Simulation summary

When a substitutional cobalt impurity at the bismuth site in Bi2Se3O10 (C2/c, No. 15) (1 in 4) is calculated with OFR2, the total spin magnetic moment of the cell is 4 μB and the maximum site-projected spin moment is 2.880 μB. We ran DD-RSH-CAM on a substitutional vanadium impurity at the zirconium site in K2Ag2ZrTe4 (C222, No. 21) (1 in 4) and found that its total spin magnetic moment of the cell is 1 μB and its maximum site-projected spin moment is 1.857 μB. We ran DFT-r2SCAN on a substitutional silver impurity at the tin site in α-PbO2-type tin(IV) oxide (Pbcn, No. 60) (1 in 8) and found that its total spin magnetic moment of the cell is 1 μB and its maximum site-projected spin moment is 0.346 μB. When a neutral Cl vacancy in GdH2O2Cl (P21/m) (24-atom cell) is calculated with DFT-r2SCAN (remark: doubtful: the cell isn't fully relaxed), the total spin magnetic moment of the cell is 29 μB and the maximum site-projected spin moment is 7.007 μB. When the neutral chlorine vacancy in Cs2PbCl6 (caesium hexachloroplumbate(IV)) (P-3, No. 147) (27-atom cell) is calculated with PBEsol+D3 (remark: doubtful: the moment doesn't fit the electron count, so bands are partly filled on this k-mesh), the total spin magnetic moment of the cell is 0.758 μB and the maximum site-projected spin moment is 0.151 μB. When a substitutional germanium impurity at the aluminum site in WCrFeAl (F-43m, No. 216) (1 in 8) is calculated with r2SCAN+rVV10 (remark: doubtful: the run may have ended in a false, metastable or unconverged electronic or spin state), the total spin magnetic moment of the cell is 38.74 μB. When the neutral bromine vacancy in KNaHg2Br6 (R-3, No. 148) (40-atom cell) is calculated with DFT-r2SCAN, the total spin magnetic moment of the cell is 1 μB and the maximum site-projected spin moment is 0.394 μB. We ran r2SCAN+D4 on a neutral gallium-on-tellurium antisite defect in In2Ga2S3Te (P3m1, No. 156) (32-atom cell) (remark: doubtful: the moment doesn't fit the electron count, so bands are partly filled on this k-mesh) and found that its total spin magnetic moment of the cell is 0.778 μB and its maximum site-projected spin moment is 0.118 μB.